First-principles data

With HSE06+D3(BJ), we obtain for S4Se3Sn4Te (Pm) (remark: doubtful: it includes the strain energy of another functional's geometry) a ΔE_mix vs. Pmc21 SnSSe and Pmc21 SnSTe of 9.401 meV/atom.